Simulation summary

- Ba5Sb4 (barium antimonide) (Cmce), (001) surface plane, 18.0 Å film: r²SCAN+SOC electron affinity 1.7 eV
- Sr3RhN3 (strontium rhodium nitride) (P63/m), Co_Rh defect, 1 in 4: DFT-HSE06 (remark: doubtful: the cell isn't fully relaxed) average DOS within approximately ±0.4 eV of the Fermi level 0.109 states/eV per atom, spin polarization near the Fermi level -1.57 %, total spin magnetic moment of the cell 4 μB, highest spin moment of any atom 2.535 μB
- YZr5Zn6 (Immm), (001) surface, 21.2 Å film: DFT-r2SCAN work function Φ 4.1 eV
- triclinic Ge1 K1 Te3 (P-1), rubidium-on-potassium substitution, 1 in 6: DFT-r2SCAN a 7.361 angstrom, lattice constant b 7.822 angstrom, lattice parameter c 8.034 angstrom, average bond length at the dopant site (7 nearest neighbors) 3.845 angstrom, relative change in mean atomic volume 0.980 %
- Sc-Fe-Cu compound Sc2Fe3Cu (P63/mmc): DFT-PBEsol incompressibility 132 GPa
- RbMo3Se3 (rubidium molybdenum selenide) (P63/m), (0001) surface plane, 8.9 Å film: DFT-HSE06 electron affinity 4.0 eV
- Sn3PtS4Se4 (P3m1), Al substituting for Sn (site 1 of 3), 1 in 9: r²SCAN+rVV10 substitutional energy -0.6 eV
- AuHS (Aem2), 2D sheet, 2 layers: HSE12 theoretical Eg (direct) 3.272 eV